Simulation summary

Crystal & Space group & System & Functional & Remark & Result \\
\hline
NiAs-type SnCu & - & Ga substituting for Cu, 1 in 16 & r2SCAN & doubtful & density of states within about 0.4 eV of the Fermi level 0.314 states/eV per atom \\
CaAu$_{2}$In$_{2}$ & P$\bar{1}$ & Tl substituting for In (5-fold site), 1 in 12 & PET-OMat-S (machine-learned potential) & - & substitution energy 0.49 eV \\
Pb$_{2}$Ti$_{3}$O$_{8}$ & C2/m & (110) surface, 10.6 Å film & r²SCAN+rVV10 & - & electron affinity 3.00 eV \\
V$_{4}$C$_{3}$ & Cmmm & neutral C interstitial, 28-atom cell & PBEsol & - & density of states within about 0.4 eV of the Fermi level 0.521 states/eV per atom \\
Cr$_{23}$C$_{6}$ & Fm$\bar{3}$m & B substituting for C, 1 in 6 & LDA & doubtful: it includes the strain energy of another functional's geometry & substitution energy -0.07 eV \\
LaPt2Ga & Pnma & Al substituting for Pt (5-fold site), 1 in 16 & PET-MAD-S 1.6 (machine-learned potential) & - & substitution energy 1.12 eV \\
AgCdInS$_{3}$ & Cm & - & PET-OMat-S (machine-learned potential) & without LO-TO splitting & highest zone-center phonon 315 cm⁻¹ \\
FeSeS & P2$_{1}$3 & neutral missing Se atom, 24-atom cell & HSE06 & - & theoretical widest gap near the Fermi level 1.362 eV; theoretical gap between filled and empty levels 1.362 eV; net spin moment of the cell 6 μB; largest spin moment on one atom 2.066 μB \\